Calculated properties

[r²SCAN] tetragonal Li3Be2(PO4)F4 [P-4, #81]: volumetric mass density = 2.47 g/cm^3, E_hull (compound itself excluded from the hull) = 42 meV/atom, cohesive energy = 5.16 eV per atom
[r²SCAN+rVV10] orthorhombic La2PdS5 [Pmc2_1, #26]: net magnetic moment μ = 0.00 μB/atom
[r²SCAN] rhombohedral PtGaSi2 [R-3m, #166]: cell volume per atom = 18.5 Å³/atom
[r²SCAN+rVV10] PbCdO2(OH)2 [P21/c]: formation energy = -1.16 eV per atom
[r²SCAN] monoclinic SrCu3SbO5 [C2/c, #15]: cell volume per atom = 14.8 Å³/atom
[r²SCAN+rVV10] triclinic ScVWO7 [P-1, #2]: volumetric mass density = 5.25 g/cm^3, E_hull (compound itself excluded from the hull) = 29 meV/atom, cohesive energy = 6.56 eV per atom
[optB86b-vdW] trigonal SnSb4Se4 [P-3m1, #164]: net magnetic moment μ = 0.00 μB/atom
[r²SCAN] rhombohedral Li3NbO3 [R3, #146], spin polarization neglected: formation energy = -2.20 eV per atom